First-principles data

According to r2SCAN, an O atom (bonded to 1 In and 3 Zn; 3.88 Å from the defect) at an O vacancy holding one H (charge -1; as H on metal; the missing O was bonded to 1 In and 2 Zn; nearest metals Zn at 1.8 Å, Zn at 2.0 Å, In at 2.2 Å, In at 3.2 Å and Zn at 3.3 Å) in a-InZnO (In:Zn = 1:2) (remark: not checked against measurements; a learned potential made the glass; it may ionize in a larger cell; metals trap two of the electrons, and in HSE06 such forms are almost never as stable as charge +1; without the cell's charged background, about 0.2 eV higher per unit of positive charge; with the core hole its sign may differ) has an initial-state contribution to the O 1s binding energy shift from the average over O atoms in the defect-free film of 0.00 eV and an O 1s BE shift (initial state only, same atom, defective minus pristine) of 0.08 eV.

According to CCSD(T)//PBE0-D3(BJ), the gas-phase reaction WCp2H2 + NH3 → WCp2H(NH2) + H2 (remark: not checked against measurements) has a reaction enthalpy at 298 K of 62.1 kJ mol⁻¹.

At the r2SCAN level, Si₃Ge (P-4m2) with a substitutional B concentration of 2.5×10²⁰/cm³ (2.08% of Ge lattice sites) (periodically doped ordered alloy, neutral impurities, r2SCAN cell parameters from before doping, excluding SOC) (remark: not checked against measurements) shows a distance of EF below the VB edge (undoped host, equal number of holes, jellium countercharge) of 0.147 eV.

According to PBEsol, an ordered substitutional alloy with Mg occupying 1/16 of the Si sites in Si (space group Fd3̄m, No. 227) (cell formula Si₁₅Mg, SG F4̄3m, charge 0, tensile axis [111], other σij = 0) (remark: the structure may change to another form before the highest stress) has a tensile Cauchy stress σ at a strain of 14.4% of 13.1 GPa, a tensile Cauchy stress σ at a strain of 15% of 13.5 GPa, a tensile Cauchy stress σ at a strain of 16.2% of 14.0 GPa, a tensile Cauchy stress σ at a strain of 16.6% of 14.2 GPa, a tensile Cauchy stress σ at a strain of 16.9% of 14.3 GPa and a tensile Cauchy stress σ at a strain of 17.2% of 14.5 GPa.

According to r²SCAN+rVV10//rev-vdW-DF2, the reaction SiBr* + H* → HBr* + Si* on Si/Ti-terminated C54-TiSi2(131) (axes a < b < c) (remark: not checked against measurements) has a reaction energy at infinite separation of the adsorbed species of 0.63 eV.

According to r²SCAN+rVV10, the band of the O-H stretch of weakly hydrogen-bonded OH bonded to two Al (one mode per cell) at the reacting site after the step O-H* + O-HfCl3* → (O)2HfCl2* + HCl (earlier: HfCl4 binds at O-H and loses Cl as HCl) on hydroxylated α-Al2O3(0001), with 15.3 bridging OH per nm² (1.4 nm² cell) (remark: such values missed their lab check in r2SCAN+rVV10; the product may have lower forms) has an ω_harm of 3608 cm-1 and a harmonic frequency with H replaced by D of 2628 cm-1.

At the r²SCAN ΔSCF level, an O atom (bonded to 3 Al at 1.76 to 1.82 Å; 4.9 Å into the amorphous Al2O3 from the electrode's outer plane) in a stack of a-Al₂O₃ between molybdenum (110) contacts (remark: atoms' shifts narrowly missed their lab check; one small model of the interface; the stack has a lower, rebuilt form; the shift's zero is unsure by a few tenths of an eV) shows an O 1s core-level shift with respect to the mean binding energy in a-Al₂O₃ 3–5.5 Å from the metal of 0.63 eV.

At the HSE06 ΔSCF on r²SCAN geometries level, an O atom (of a hydroxyl; neighbours Zn at 1.92 Å (which has 4 O), Zn at 1.99 Å (5 O); H at 0.964 Å; 0.96 Å from the defect) at interstitial H (charge +1; as a hydroxyl; nearest metals Zn at 2.4 Å, Zn at 2.5 Å, Zn at 2.7 Å, Ga at 3.1 Å and Ga at 3.1 Å) in amorphous InGaZnO_x (In/Ga/Zn molar ratio 1/2/1) (remark: a learned potential made the glass; without the cell's charged background, about 0.2 eV higher per unit of positive charge) shows a core-electron binding energy shift ΔCEBE of O 1s from the O mean in the defect-free film of 1.30 eV.

According to ωB97M-V/C-PCM//B3LYP-D4, H₃O⁺-assisted cleavage of the Si–O bond by HF in water for the Si(OH)F₂-OSiH₃ cluster model of SiO₂ (3 additional explicit water molecules, 1 M preassociated etchant, associative pathway) (remark: this method missed its lab check) has a free energy of the product complex with respect to the isolated reactants at 25 °C of 34.2 kJ mol⁻¹.

According to TASK, V_O defect in the interface region of a-SiO₂ on a-InGaZnO₄, interface model 2 (z = 5.7 Å into a-SiO₂ (z = 0 at interface 1), bonding neighbors: 2 Si) (remark: one site in one model; one charge is only metastable; the same calculation in HSE06 missed its lab check) has a +1/0 trap level above the valence band edge of amorphous InGaZnO₄ of -0.20 eV.

According to harmonic transition-state theory on RPBE//rev-vdW-DF2, the surface reaction RuCl₂(CO)₃* + AlH₂* ⟶ RuCl(CO)₃* + AlH₂Cl* on the Al-terminated RuAl(100) slab (remark: only an estimate, as no saddle converged) has a log10 of the forward reaction rate per site in s⁻¹ at unit coverages and 200 °C of 4.5, a log10 of the forward reaction rate per site in s⁻¹ at unit coverages and 300 °C of 6.0, a log10 of the forward reaction rate per site in s⁻¹ at unit coverages and 400 °C of 7.1 and a log10 of the reverse rate coefficient in s⁻¹ per surface site at 300 °C, for unit coverages of the reacting species of 0.8.

According to r2SCAN, substitutional F at the O site in amorphous Ga₂O₃ (Ga–O bond distances of 1.90, 1.90 and 1.98 Å at this oxygen site before the defect is introduced) (remark: a learned potential made the glass; not checked against measurements; one site in one model) has a ΔE for filling V_O with ½F₂ (q = 0 → +1, EF = E_CBM, negative if favorable) of -4.36 eV and a ΔE for filling V_O with ½F₂ (q = +2 → +1, EF = E_CBM, negative if favorable) of -5.04 eV.